Crystal	Symmetry	System	Functional	Remark	Result
Sn2HgS3(1 0 0)	#139	5.9 Å film	HSE03+SOC	doubtful: this k-mesh is coarse for a metal	work function 4.60 eV
NiAuIn2(10-10)	#164	7.2 Å film	r²SCAN	doubtful	density of states within about 0.2 eV of the Fermi level 0.464 states/eV per atom
SrZn4Si3	#123	-	HSE06	-	density of states within about 0.4 eV of the Fermi level 0.172 states/eV per atom
Ta2WSnS8	#1	substitutional Se on the S site (site 4 of 8), 1 in 16	MACE-MPA-0 (machine-learned potential)	doubtful: it includes the strain energy of another functional's geometry	substitution energy 0.22 eV
Cd8AlZn15S24	#156	-	PBEsol	doubtful: the moment doesn't fit the electron count, so bands are partly filled on this k-mesh	largest spin moment on one atom 0.024 μB
Ti5Sn3	#193	substitutional Mn on the Ti site (15-fold site), 1 in 20	PBEsol	-	lattice constant a 7.980 Å; lattice constant c 5.376 Å; mean distance from the doped site to its 15 nearest neighbours 3.171 Å; change in volume per atom -0.316 %
La3Pt4Ge2	#12	-	MACE-MPA-0 (machine-learned potential)	-	formation energy -1.09 eV/atom
ordered Ge0.375Si0.625	#121	substitutional Sn on the Ge site (site 1 of 2), 1 in 24	r²SCAN	-	lattice constant a 5.535 Å; lattice constant c 11.06 Å; mean distance from the doped site to its 4 nearest neighbours 2.546 Å; change in volume per atom 0.783 %
Ta2Mo2C3(0 1 0)	#12	4.6 Å film	r²SCAN	-	surface energy 3.17 J/m2
ordered Mg0.25Hg0.75Se	#215	substitutional Br on the Se site, 1 in 16	vdW-DF3-opt2	doubtful: it includes the strain energy of another functional's geometry	substitution energy -0.50 eV
FrKI2	R-3m	(10-10) surface, 12.0 Å film	mBEEF	-	ionization potential 4.89 eV
TiNi6Ge6(10-11)	#191	3.8 Å film	r²SCAN	doubtful: it includes the strain energy of another functional's geometry	surface energy 1.35 J/m2
RbTe	#55	neutral Rb self-interstitial, 32-atom cell, Te-rich	PBEsol	doubtful: the cell, or its vacuum, may be too small for this result	formation energy 2.16 eV
SrMgHfPt2(1 0 0)	#119	6.5 Å film	r²SCAN	-	mean distance to the nearest neighbour 2.740 Å; distance between the film's outermost nuclei 4.514 Å; shortest distance between two atoms 2.564 Å
ScBi4SbTe9	#8	isolated sheet, 1 layer	r²SCAN+D3(BJ)	-	cleavage energy 0.31 J/m2
Cu5Pd3Sn3	#8	-	r²SCAN	-	density 9.955 g/cm³; mean distance to the nearest neighbour 2.703 Å; lattice constant a 8.880 Å; lattice constant b 3.818 Å; lattice constant c 10.05 Å; β of the conventional cell 103.6 °
Na2Ga2GeSe6	Fdd2	In substituting for Ge, 1 in 4	DD-r²SCANH	-	theoretical gap between filled and empty levels 0.000 eV; largest spin moment on one atom 0.173 μB
KRuO3(0 1 0)	#14	8.2 Å film	r²SCAN	-	ionization potential 4.85 eV
ordered HfS0.5Se1.5	#10	isolated sheet, 2 layers	HSE06+D3	-	electron affinity 4.94 eV
Ba4N4ClF	#5	-	r²SCAN	-	mean distance from F to its 6 nearest neighbours 3.149 Å; mean distance from Cl to its 6 nearest neighbours 3.208 Å
Hf2RuGe2(1 0 0)	#127	12.8 Å film	PBEsol	-	density of states within about 0.2 eV of the Fermi level 0.581 states/eV per atom
Pt2Ni3Al5	P2/m	-	r²SCAN	-	density of states within about 0.2 eV of the Fermi level 0.340 states/eV per atom
Ti5NbCN5	#156	neutral C antisite on the N site (site 5 of 5), 48-atom cell	HSE06	-	density of states within about 0.4 eV of the Fermi level 0.280 states/eV per atom
CdSnWO6	#102	neutral vacancy on the Cd sublattice, 36-atom cell, from the pure elements	r²SCAN	-	formation energy 5.63 eV
monoclinic copper germanium sulfide	#9	-	r²SCAN	-	volume 18.3 Å³/atom
MgC2 (magnesium acetylide)	#136	substitutional Co on the Mg site, 1 in 16	PET-OMat-S (machine-learned potential)	-	substitution energy 2.62 eV
NbRuNiAl	#119	neutral Al antisite on the Ni site, 32-atom cell, from the pure elements	r²SCAN+rVV10	-	formation energy 0.21 eV
Sr2PtH4	#139	-	PBEsol	-	theoretical widest gap near the Fermi level 1.097 eV; theoretical gap between filled and empty levels 1.097 eV
TaMoCo5Al	#38	neutral vacancy on the Co sublattice (site 3 of 3), 32-atom cell	r²SCAN	-	mean outward shift of the defect site's first shell of neighbours -0.076 Å; largest shift of a host atom 1.024 Å
ScZr2Bi	#63	-	PET-OMat-S (machine-learned potential)	-	formation energy -0.37 eV/atom
ordered ZrTe0.25Se0.75	#25	-	HSE06	doubtful: the cell and its end members may not have kept one structure	energy of mixing from ZrTe and ZrSe in the Pnma structure 39.18 meV/atom
Ca5GaGe2	#140	substitutional Sb on the Ge site, 1 in 8	PBEsol	-	density of states within about 0.4 eV of the Fermi level 0.608 states/eV per atom